Ca₂Sc₂O₅ [No. 12] by hybrid DFT (HSE06) -> theoretical E_gap 5.10 eV
(113)-oriented ScNiB₂ surface [No. 62], no spin by DFT (r2SCAN) -> E_surf 2.29 J/m2
Nb₃N₂ [No. 167] by DFT (r2SCAN) -> total magnetic moment per atom 0.00 μB per atom
hafnon (HfSiO₄) by hybrid DFT (HSE06) -> theoretical minimum vertical gap between the valence and conduction bands 7.66 eV, theoretical band gap in the presence of spin-orbit coupling 7.27 eV [observed: HfSiO4 (amorphous): band gap = 6.0 eV]
Ag2ZnSiTeS3 [Cm], (110) surface by band alignment (HSE06, as a correction to r2SCAN+rVV10) (remark: from the mean of two faces 0.7 eV apart; about 0.6 eV less on a face of like energy) -> CBM energy above the H⁺/H₂ level at pH 7 (HSE06) 0.01 eV, lower of the HER and OER driving forces at pH 7 for the most stable facet (HSE06) 0.01 eV
matsubaraite (Sr₄Ti₅Si₄O₂₂) [No. 12] by hybrid DFT (HSE06) -> theoretical minimum vertical gap between the valence and conduction bands 3.58 eV
Ti₂PtN [No. 63], dilute F dopant by DFT (PBEsol) -> heat of solution of fluorine on the nitrogen sublattice -2.13 eV, E_sol(F_N) at the solubility limit 2.03 eV, misfit volume of substitutional fluorine on the nitrogen sublattice 3.1 Å3
(001)-oriented Rb₂AgNbS₄ surface [No. 70] by DFT (r2SCAN) -> E_vac − E_VBM 4.89 eV
(001)-oriented Zr₄ReO₃(PO₄)(P₂O₇)₃ surface [No. 1] by DFT (r2SCAN) -> E_surf 0.79 J/m2
BaZr(BO3)2 [R-3c] by the study of doping limits (r2SCAN, against HSE06's band edges) -> n-type Fermi-level pinning position below the conduction band edge 0.99 eV
beta-Rb₂C₂O₄ by G0W0@r2SCAN (with r2SCAN's spin-orbit coupling added) -> theoretical spin-orbit-corrected G0W0 minimum direct gap 6.90 eV, theoretical Eg,dir − Eg (G0W0+SOC) 0.00 eV
(110)-oriented Mg₂AsN₃ surface [No. 36] by DFT (r2SCAN) -> E_surf 1.68 J/m2
NiZnSb [F-43m] by DFT (PBEsol) -> bulk modulus K 113 GPa
CsCl-type LaIn [Pm-3m], (111) surface by DFT (r2SCAN) -> work function Φ 3.43 eV
Sr₇Cu₁₆FeO₂₄ [No. 8] by r2SCAN+U (remark: the magnetic order is undecided) -> total magnetic moment per atom 0.08 μB per atom
AlTaO₄ [No. 12] by DFT (r2SCAN) -> total magnetic moment per atom 0.00 μB per atom
ZrTi₂Ge [No. 63] by r2SCAN+rVV10 -> average volume per atom 17.9 Å³/atom
Ba3NiTa2O9 [P-3m1], (01-12) surface by DFT (r2SCAN) (remark: may be polar) -> E_surf 1.47 J/m2
Y6CoBi2 [Imm2] by DFT (r2SCAN) -> shear modulus μ 34 GPa, E-modulus 84 GPa
(010)-oriented Li₂TlBr₅ surface [No. 8] by the study of adsorption in HSE06 (starting from r2SCAN+rVV10's structures) -> HSE06 adsorption energy of CO -0.26 eV
příbramite (CuSbSe₂), (015) face by r2SCAN+rVV10 -> E_surf 0.40 J/m2
(023)-oriented Sc₄TlS₂ surface [No. 63] by r2SCAN+rVV10 -> E_surf 1.28 J/m2
(001)-oriented MgFe₂O₄ surface [No. 91] by r2SCAN+U (remark: may be polar) -> E_surf 1.64 J/m2
D019 GdAl₃ by DFT (r2SCAN) -> ΔE for the lowest-energy site swap of two unlike atoms 3.53 eV